{"compound": "Sn3ZnO4", "space_group": "Pmm2", "system": "substitutional fluorine on the oxygen site (next to 2 Zn), site fraction 1/16", "method": "LDA", "remark": "doubtful", "total spin moment per cell [μB]": 0.362, "highest spin magnetic moment among all atomic sites [μB]": 0.062}
{"compound": "Sn3GeSi2N8", "space_group": "Pm", "system": "neutral silicon-site vacancy (site 1 of 2), supercell size: 28 atoms", "method": "LAK", "remark": "doubtful: the moment doesn't fit the electron count, so bands are partly filled on this k-mesh", "total spin moment per cell [μB]": 3.499, "highest spin magnetic moment among all atomic sites [μB]": 0.847}
{"compound": "Ba3ZrHf2O9", "space_group": "P4/mmm", "system": "Bi substituting for Hf, 1 in 4", "method": "r2SCAN", "remark": "doubtful: the moment doesn't fit the electron count, so bands are partly filled on this k-mesh", "total spin moment per cell [μB]": 0.750, "highest spin magnetic moment among all atomic sites [μB]": 0.106}
{"compound": "WMo3S5Se3", "space_group": "Cm", "system": "Sb substituting for Mo (site 1 of 3), 1 in 6", "method": "rev-vdW-DF2", "total spin moment per cell [μB]": 0.986, "highest spin magnetic moment among all atomic sites [μB]": 0.219}
{"compound": "HfSSe", "space_group": "P3m1", "system": "substitutional chlorine on the selenium site (site 1 of 4), doped with 8.33% chlorine", "method": "HSE06", "remark": "doubtful", "total spin moment per cell [μB]": 0.500, "highest spin magnetic moment among all atomic sites [μB]": 0.116}
{"compound": "BAl3P2As2", "space_group": "P3m1", "system": "neutral aluminum on the arsenic site (next to 1 Al and 3 B), supercell size: 32 atoms", "method": "r2SCAN+D3(BJ)", "remark": "doubtful: the moment doesn't fit the electron count, so bands are partly filled on this k-mesh", "total spin moment per cell [μB]": 1.592, "highest spin magnetic moment among all atomic sites [μB]": 0.113}
{"compound": "Ba3In2O6", "space_group": "I4/mmm", "system": "substitutional fluorine on the oxygen site (next to 1 In), doped with 8.33% fluorine", "method": "PBEsol", "remark": "doubtful", "total spin moment per cell [μB]": 0.109, "highest spin magnetic moment among all atomic sites [μB]": 0.014}
{"compound": "Mg2SnS3", "space_group": "P-3m1", "system": "substitutional bromine on the sulfur site (next to 3 Mg and 3 Sn), site fraction 1/27", "method": "r2SCAN", "remark": "doubtful", "total spin moment per cell [μB]": 1}
{"compound": "In3GaTe2Se2", "space_group": "P3m1", "system": "Bi substituting for Te (site 1 of 2), 1 in 8", "method": "PBEsol+D3(BJ)", "remark": "doubtful: the moment doesn't fit the electron count, so bands are partly filled on this k-mesh", "total spin moment per cell [μB]": 0.555, "highest spin magnetic moment among all atomic sites [μB]": 0.110}
{"compound": "smithsonite (ZnCO3)", "space_group": "R-3c", "system": "substitutional antimony on the zinc site, site fraction 1/6", "method": "PBE+D3(BJ)", "total spin moment per cell [μB]": 1, "highest spin magnetic moment among all atomic sites [μB]": 0.606}
{"compound": "SbTiNbO6", "space_group": "P-1", "system": "N substituting for O (site 4 of 6), 8.33% N", "method": "LAK", "total spin moment per cell [μB]": 1, "highest spin magnetic moment among all atomic sites [μB]": 0.591}
{"compound": "LaYAlGaO6", "space_group": "R3", "system": "neutral gallium-site vacancy, supercell size: 40 atoms", "method": "PBE", "total spin moment per cell [μB]": 2.999, "highest spin magnetic moment among all atomic sites [μB]": 0.281}
{"compound": "Na4FeO4", "space_group": "P-1", "system": "Mg substituting for Na (site 3 of 4), 12.5% Mg", "method": "LDA", "total spin moment per cell [μB]": 9, "highest spin magnetic moment among all atomic sites [μB]": 3.646}
{"compound": "ordered Sn0.5Ge0.5S2", "space_group": "P3m1", "system": "neutral native germanium interstitial, supercell size: 24 atoms", "method": "optB86b-vdW", "total spin moment per cell [μB]": 0.016, "highest spin magnetic moment among all atomic sites [μB]": 0.003}
{"compound": "SrFe2P4O14", "space_group": "P-1", "system": "neutral iron-site vacancy (site 2 of 2), supercell size: 42 atoms", "method": "PBE", "remark": "not the ground state; doubtful", "total spin moment per cell [μB]": 9.992}
{"compound": "RhCo", "space_group": "P-6m2", "system": "neutral nitrogen at an interstitial site, supercell size: 36 atoms", "method": "PBE", "remark": "doubtful", "total spin moment per cell [μB]": 43.1}
{"compound": "InGa3Te2Se2", "space_group": "P3m1", "system": "substitutional germanium on the gallium site (next to 1 Ga and 3 Se), site fraction 1/12", "method": "PBE+D3", "remark": "doubtful: the moment doesn't fit the electron count, so bands are partly filled on this k-mesh", "total spin moment per cell [μB]": 0.728, "highest spin magnetic moment among all atomic sites [μB]": 0.143}
{"compound": "Ba2TiSnO6", "space_group": "Fm-3m", "system": "neutral tin-site vacancy, supercell size: 40 atoms", "method": "LDA", "remark": "doubtful: the moment doesn't fit the electron count, so bands are partly filled on this k-mesh", "total spin moment per cell [μB]": 3.333, "highest spin magnetic moment among all atomic sites [μB]": 0.348}
{"compound": "WMo3S8", "space_group": "Pmm2", "system": "neutral Mo vacancy (site 3 of 3), 24-atom cell", "method": "PBE+D3(BJ)", "remark": "doubtful: the moment doesn't fit the electron count, so bands are partly filled on this k-mesh", "total spin moment per cell [μB]": 1.149, "highest spin magnetic moment among all atomic sites [μB]": 0.309}
{"compound": "BN", "space_group": "P-6m2", "system": "substitutional carbon on the nitrogen site (site 1 of 2), doped with 12.5% carbon", "method": "rVV10", "total spin moment per cell [μB]": 1, "highest spin magnetic moment among all atomic sites [μB]": 0.204}
{"compound": "RbNaHI", "space_group": "P4mm", "system": "substitutional tellurium on the iodine site, doped with 25% tellurium", "method": "r2SCAN", "total spin moment per cell [μB]": 1, "highest spin magnetic moment among all atomic sites [μB]": 0.401}
{"compound": "Mg2CdZnO4", "space_group": "P3m1", "system": "neutral Mg vacancy (site 2 of 2), 32-atom cell", "method": "PBEsol", "total spin moment per cell [μB]": 2, "highest spin magnetic moment among all atomic sites [μB]": 0.293}
{"compound": "Sr2HfTiO6", "space_group": "I4/m", "system": "substitutional bismuth on the titanium site, site fraction 1/4", "method": "PBEsol", "remark": "doubtful", "total spin moment per cell [μB]": 0.108, "highest spin magnetic moment among all atomic sites [μB]": 0.024}
{"compound": "In3GaP3As", "space_group": "R3m", "system": "neutral phosphorus on the gallium site, supercell size: 32 atoms", "method": "PBEsol", "total spin moment per cell [μB]": 0.060, "highest spin magnetic moment among all atomic sites [μB]": 0.003}